RuO2 [Pa-3] by PBEsol+SOC => density of electronic states g(E) within roughly 0.4 eV on either side of the Fermi level 0.534 states/eV per atom
Cd5S3Te2 [Imm2] by LDA (remark: doubtful: the gap is so narrow that the bands may be crossed or inverted) => computed bandgap energy 0.02 eV [experimental value: CdS0.6Te0.4 (alloy): optical gap = 1.54 eV (film, direct allowed transition, Tauc plot)]
triclinic Ga$_{8}$Te$_{3}$SeS$_{4}$ [P1, #1] by r²SCAN+D3(BJ) => unit cell dimension a 3.805 Å, unit-cell edge length b 6.519 Å, unit cell dimension c 16.59 Å
CuCNS [P63mc], Sc substituting for Cu, 1 in 8 by r²SCAN+D3(BJ) => total spin moment per cell 2 μB, largest atomic spin magnetic moment 0.609 μB
Hf3GaN [Cmcm] by PET-OMAD-S (machine-learned potential) => atomic volume 16.1 Å³ per atom
tetragonal MoZr$_{2}$Ge$_{2}$ [P4/mbm, #127], (100)-oriented surface, 10.2 Å film by PBEsol => work function Φ 4.01 eV
Na2CdSiSe4 [I-42m] by PBEsol => elastic stiffness coefficient c$_{13}$ 14.85 GPa, elastic stiffness coefficient c$_{33}$ 86.03 GPa, elastic stiffness coefficient c$_{44}$ 9.81 GPa, Hill-averaged Poisson ratio 0.315, isotropic aggregate V$_{P}$ 3.214 km s⁻¹, S-wave velocity of the polycrystalline material 1.670 km s⁻¹
Pd2AsSe [P21/c], (001) surface, 11.4 Å film by MACE-MPA-0 (machine-learned potential) => surface energy γ 0.69 J/m²